InAlP2:Mg (P-4m2, [Mg] = 6.8×10²⁰ cm⁻³, 6.25% of In sites), ordered alloy, neutral dopants in a periodic supercell, undoped r2SCAN lattice parameters, without SOC
functional: r2SCAN meta-GGA
remark: not checked against measurements
depth of the Fermi level below the VBM: 0.198 eV
E_CBM − E_F: 2.136 eV